Crystal & Symmetry & Theory & Remark & CBM effective mass [m_0] \\
\hline
cesium calcium iodide (CsCaI$_3$) & Cmcm, orthorhombic & PBEsol & - & 0.63 \\
CsRbAuSb & P2$_1$/m, monoclinic & r²SCAN+rVV10 & - & 0.47 \\
MgCd$_3$Te$_2$S$_2$ & Fmm2, orthorhombic & r²SCAN & - & 0.16 \\
CaSn$_2$Se$_3$ & P$\bar{3}$m1, trigonal & PBEsol & doubtful: the gap is so narrow that the bands may be inverted & 0.14 \\
CsSnGaF6 & P1 & LDA & - & 0.87 \\
MgLu$_2$SiO$_6$ & R$\bar{3}$, rhombohedral & SCAN+rVV10 & - & 0.42 \\
SrTaNO$_2$ & I4cm, tetragonal & PBEsol & - & 0.52 \\
Hg2Zn3STe4 & R3m & HSE06 & - & 0.07 \\
ZrSe$_2$Cl$_2$ & P$\bar{1}$, triclinic & HLE17 & doubtful & 3.15 \\
magnesium hexafluorostannate (MgSnF$_6$) & Fm$\bar{3}$m, cubic & r²SCAN & - & 0.63 \\
Na$_2$ZnSnSe$_4$ & I$\bar{4}$2m, tetragonal & PBEsol & - & 0.16 \\
KInO$_2$ & P6$_3$/mmc, hexagonal & PBEsol & - & 0.31 \\